Calculated properties

| Crystal | Space group | System | Functional | Result |
|---|---|---|---|---|
| In<sub>3</sub>Al<sub>2</sub>PSb<sub>4</sub> | Cm | Ga dopant on an In site (site 2 of 3), on 1 of 9 sublattice sites | SCAN | computed largest energy gap near the Fermi level 0.353 eV; computed energy separation between the highest filled and lowest empty states 0.353 eV |
| (100)-oriented Pt<sub>2</sub>Cu<sub>13</sub> surface | P-1 | 10.6 Å thin film | PBEsol | work function 4.65 eV |
| La<sub>3</sub>NPBi | P2<sub>1</sub>/m | - | PBEsol | lowest ω<sub>opt</sub>(Γ) (< 0 if imaginary) 39.96 cm-1 |
| (100)-oriented ordered CsCl<sub>0.75</sub>Br<sub>0.25</sub> surface | I4/mmm | 7.0 Å thin film | HSE06 | surface energy 0.08 J/m^2 |